DFT results

crystal, space group, case, method, electron effective mass [m_e]
Li2Al2TeO7, R32, -, r2SCAN+rVV10, 0.77
sodium hexafluorobismuthate, R-3, -, r2SCAN+rVV10, 1.28
scandium indium fluoride ScInF6, R-3, carriers: electrons, HSE06 with spin-orbit coupling where it matters, 0.70
lead indium fluoride PbInF7, P21/c, -, r2SCAN+rVV10, 0.51
PbCu2GeS4, P3121, -, r2SCAN+rVV10, 1.36
gallium iodide Ga2I3, P21/c, -, r2SCAN+rVV10, 2.47
thorium silicate, I41/amd, -, r2SCAN+rVV10, 2.40
Pb2HgO2Cl2, C2/m, -, r2SCAN meta-GGA, 0.52
tin dichloride difluoride, I4/mmm, -, r2SCAN+rVV10, 0.69
HgAl2O(BO3)2, R32, -, r2SCAN+rVV10, 0.78
zinc gallium zirconium nitride ZnGa2ZrN4, R3m, -, r2SCAN meta-GGA, 0.92
hafnium tungstate, P-3m1, -, r2SCAN meta-GGA, 0.97
Tl2SnCl4F2, C2/m, -, r2SCAN+rVV10, 0.80
iodine pentafluoride, I4mm, -, r2SCAN meta-GGA, 1.46
rubidium hexafluoroantimonate, R-3, -, r2SCAN+rVV10, 0.84
bismuth indium fluoride BiInF8, P6222, -, r2SCAN+rVV10, 0.85